Simulation summary

- Ru(EtCp)2 adsorbed on bare Rh(111), coverage 1.01 per nm², intact: vdW-DF2 (remark: partly dissociated, with a bond stretched by over 18%) d_min(Ru_ads-Rh_surf) 2.62 angstrom